formula & space group & case & functional & remark & result & expt. \\
\hline
HfTi2N3 & P-3m1 & - & MACE-MPA-0 (machine-learned potential) & without LO-TO splitting & top zone-centre optical mode 510 cm⁻¹ & - \\
PtSeTe & - & 2D form & PBE & doubtful & E_vac − E_CBM 4.59 eV & - \\
NbMo2Al & Ama2 & - & PET-MAD-S 1.6 (machine-learned potential) & - & formation energy per atom -0.26 eV per atom & - \\
InGa₂P₃ & P2₁ & neutral phosphorus-site vacancy (VP) (site 3 of 3), 24-atom cell, from the pure elements & PBEsol & - & energy of formation 3.13 eV & - \\
TiSi₄C₅ & R3m & - & GFN1-xTB (tight binding) & - & average volume per atom 11.3 A^3/atom & - \\
(11-20) Nb₃VN₄ surface & P-6m2 & 5.8 Å film & PBE & - & surface energy σ 2.72 J/m² & - \\
zinc-blende GaSb & F-43m & (110) surface, 4.4 Å film & PBE+D3 & doubtful: it includes the strain energy of another functional's geometry & surface energy σ 0.52 J/m² & - \\
ordered Ge₀.₂₅Sn₀.₇₅O₂ & Immm & - & PBE & - & average volume per atom 11.9 A^3/atom & - \\
(001) SrHfO₃ surface & Pnma & 5.7 Å film & PBEsol & - & E_vac − E_CBM 2.04 eV & - \\
cubic ReO₃ & Pm-3m & neutral rhenium-site vacancy (VRe), 32-atom cell & PBEsol & - & N(E) within ~0.4 eV of EF 0.419 states/eV per atom & - \\
TiO₂ & Pnma & nitrogen atom occupying an oxygen lattice site (NO) (2-fold site), 12.5% N & AM05 & - & total spin magnetic moment of the cell 1 μ_B; largest local spin magnetic moment μ_spin 0.702 μ_B & - \\
ordered MoS₀.₅Se₁.₅ & P-3m1 & tin atom occupying a molybdenum lattice site (SnMo) (next to 3 S and 3 Se), 1 in 12 & HSEsol & doubtful: the moment doesn't fit the electron count, so bands are partly filled on this k-mesh & calculated E_LUMO − E_HOMO 0.000 eV; total spin magnetic moment of the cell 0.501 μ_B; largest local spin magnetic moment μ_spin 0.250 μ_B & - \\
VNi₃Te₈ & C2/m & 2D form, 2 layers & r2SCAN+rVV10 & - & N(E) within ~0.2 eV of EF 0.446 states/eV per atom; spin polarization ratio near the Fermi energy 20.56 %; largest local spin magnetic moment μ_spin 1.847 μ_B & - \\
Zr5Te4 & I4/m & (110) surface, 7.6 Å film & r2SCAN & - & surface energy σ 0.48 J/m² & - \\
(11-20) SrHfCO surface & R3m & 5.2 Å film & HSE06@PBE & - & calculated smallest valence-to-conduction band gap at the same k-point 1.104 eV & - \\
(0001) 4H-Ag surface & P6₃/mmc & 4.7 Å film & EAM (force field) & - & surface energy σ 0.86 J/m² & Ag (Fm-3m): mean surface energy = 1.12 J/m² (polycrystal) \\
(010) TiNbO₄ surface & Cmmm & 6.8 Å film & PBEsol & - & vacuum work function 4.19 eV & - \\
Pd₅InAs & P4/mmm & neutral palladium on the arsenic site (PdAs), 28-atom cell, from the pure elements & PBEsol & - & energy of formation 3.49 eV & - \\
Y2ScInAl8N12 & Cm & - & HSE06 & doubtful: it includes the strain energy of another functional's geometry & enthalpy of mixing ΔH_mix from the Cm end members YScAl₄N₆ and YInAl₄N₆ -1.682 meV/atom & - \\
(11-20) ordered CdSe₀.₅Te₀.₅ surface & P3m1 & 6.8 Å film & SevenNet-0 (machine-learned potential) & - & surface energy σ 0.17 J/m² & - \\
Si & - & substitutional aluminum atom (AlSi), 1.85% Al & r2SCAN & - & a-axis lattice constant 5.450 Å; avg. dopant–NN distance (4 neighbors) 2.417 Å; per-atom volume change ΔV/V0 0.567 % & - \\
YNbPd & - & film with its surfaces parallel to the (110) planes, about 9 Å thick & PBEsol & - & vacuum work function 3.36 eV & - \\
FeCoNi & I4mm & - & MEAM (force field) & - & lowest Γ-point phonon frequency excluding acoustic modes (imaginary reported as negative) 130.4 cm⁻¹ & - \\
tetragonal WSi2 & I4/mmm & (110) surface, 6.8 Å film & LDA & - & N(E) within ~0.2 eV of EF 0.691 states/eV per atom & - \\
ZrVNi4 & C2/m & (100) surface, 11.7 Å film & LDA & - & vacuum work function 4.93 eV & - \\
NaCl-type MgTe & - & neutral tellurium-site vacancy (VTe), 54-atom cell, Te-rich & PBE & - & energy of formation 2.49 eV & - \\
Ge₃C & Cm & - & r2SCAN & - & a-axis lattice constant 6.295 Å; length of lattice vector b 3.634 Å; c lattice constant 24.16 Å & - \\
Mg2SnSiN4 & Pc & - & PET-OMat-S (machine-learned potential) & - & shear modulus (VRH average) 77.24 GPa; Hill-averaged Young's modulus 195.4 GPa; highest phonon frequency at q = 0 for the cell used in the calculation 810.3 cm⁻¹; ν (Hill average) 0.265; polycrystalline longitudinal elastic wave velocity vl 7.616 km s⁻¹; S-wave velocity of the polycrystalline material 4.305 km s⁻¹ & - \\
(100) GeSi₅ surface & I-4m2 & 7.7 Å film, hydrogen-capped & r2SCAN & doubtful: it includes the strain energy of another functional's geometry & surface energy referenced to the bulk and molecular H₂ 0.185 J/m² & - \\
AgGaO₂ & P3m1 & - & LDA & - & a-axis lattice constant 3.092 Å; c lattice constant 6.124 Å; volumetric mass density 6.863 g/cc; mean NN distance 1.916 Å; closest atom–atom distance 1.743 Å & - \\
(100) ordered Ta₀.₂₅Nb₀.₇₅S₂ surface & Cmmm & 4.2 Å film & PET-MAD-S 1.6 (machine-learned potential) & - & surface energy σ 0.82 J/m² & - \\
(110) B19 Mg₀.₅Cd₀.₅ surface & - & 6.9 Å film & PBE & - & vacuum work function 3.86 eV & - \\